- Ta2NbWC3 in R3m, neutral W-on-Ta antisite (3-fold site), 28-atom cell, from the pure elements: DFT-PBEsol formation energy 0.71 eV
- CaMgP2Se6 in R3: HSE06+D3 atomic volume 26.0 Å³ per atom
- HfTa3C3 in R3m: DFT-PBEsol N(E) within ~0.4 eV of EF 0.413 states/eV per atom
- tetragonal WRhNi6 (100) surface in I4/mmm, 7.3 Å film: HISS (remark: doubtful) work function 4.50 eV
- trigonal Ti3MoAl2 in P-3m1, neutral titanium antisite on the molybdenum site, 54-atom cell: DFT (LDA) N(E) within ~0.4 eV of EF 0.671 states/eV per atom
- trigonal MgPb2S2Se (11-20) surface in P3m1, 4.1 Å film: DFT-r2SCAN electron affinity (EA) 2.67 eV
- TiAu2Zn2 in Cmcm, (001) surface, 6.5 Å film: DFT-r2SCAN N(E) within ~0.2 eV of EF 0.574 states/eV per atom
- Zr3Mo3N4 in R32: DFT (LDA) N(E) within ~0.4 eV of EF 0.516 states/eV per atom
- tetragonal Pd6SnTe2 (100) surface in I4mm, 4.0 Å film: DFT-r2SCAN mean nearest-neighbour (NN) spacing 2.629 Å, height difference between the highest and lowest nuclei in the film 3.170 Å, shortest interatomic contact 2.592 Å
- CdMgZn3O5 in P1: DFT-r2SCAN formation enthalpy -1.80 eV atom⁻¹
- Hf2Fe2IrRhAlIn in I212121: PET-OMat-S (machine-learned potential) GH 88.98 GPa, E_Hill 228.3 GPa, frequency of the highest optical mode at Γ in the computed cell 298.7 cm-1, mixing energy relative to Hf2Fe2IrRhAl2 and Hf2Fe2IrRhIn2 in the P-4m2 structure 5.123 meV/atom, Poisson's ratio (Voigt–Reuss–Hill average) 0.283, longitudinal wave velocity of the polycrystalline aggregate 4.906 km/s
- trigonal Ba3Au2Zn2P4 in P-3m1, zinc-site gallium, 1 in 8: PET-MAD-S 1.6 (machine-learned potential) substitution energy E_sub 0.34 eV
- cubic TlAt (001) surface in Fm-3m, 3.5 Å film: PBEsol+SOC specific surface energy 0.13 J m⁻²
- tetragonal Ti4Fe in I4/m: DFT-PBEsol atomic volume 14.8 Å³ per atom
- monoclinic Sc4Ni3Sn in C2/m: DFT-HSE06 N(E) within ~0.4 eV of EF 0.503 states/eV per atom
- orthorhombic Sr4Pd6Cu2SnSb7 in Imm2, far pair: SOGGA N(E) within ~0.4 eV of EF 0.413 states/eV per atom